## the reaction CH3CH2OH* + O* → CH3CH2O* + OH* on Ru(0001) precovered with 9.8 O per nm², 1.02 nm² cell
rev-vdW-DF2 results
O-H bond length in the transition state (breaking bond): 1.31 Å
H-O bond length in the transition state (forming bond): 1.14 Å
magnitude of the imaginary frequency at the transition state in the rigid-slab approximation: 595 cm⁻¹
net atomic Bader charges summed over the adsorbate in the transition state: -0.74 e
zero-point energy correction to the forward activation energy: -0.13 eV

## RuO$_{3}$(OH)* → RuO$_{4}$* + H* on Al/Ru-terminated RuAl(110)
rev-vdW-DF2 results
O-H bond length in the transition state (breaking bond): 1.32 Å
magnitude of the imaginary frequency at the transition state in the rigid-slab approximation: 1391 cm⁻¹
net atomic Bader charges summed over the adsorbate in the transition state: -4.54 e
zero-point energy correction to the forward activation energy: -0.20 eV

## surface decomposition of Mo(OH)Cl$_{4}$* to MoOCl$_{4}$* + H* on the Si termination of Mo$_{5}$Si$_{3}$(110)
rev-vdW-DF2 results
O-H bond length in the transition state (breaking bond): 1.38 Å
magnitude of the imaginary frequency at the transition state in the rigid-slab approximation: 1360 cm⁻¹
net atomic Bader charges summed over the adsorbate in the transition state: -2.17 e
zero-point energy correction to the forward activation energy: -0.17 eV

## elementary step CH$_{3}$OH* + F* ⟶ CH$_{3}$O* + HF* on F-precovered Ir(211) at 12.8 F per nm², supercell area of 1.09 nm²
rev-vdW-DF2 results
remark: the layer rearranges into a higher form than its reference, and a lower one may exist
O-H bond length in the transition state (breaking bond): 1.93 Å
H-F bond length in the transition state (forming bond): 0.97 Å
magnitude of the imaginary frequency at the transition state in the rigid-slab approximation: 520 cm⁻¹
net atomic Bader charges summed over the adsorbate in the transition state: -0.10 e
zero-point energy correction to the forward activation energy: -0.08 eV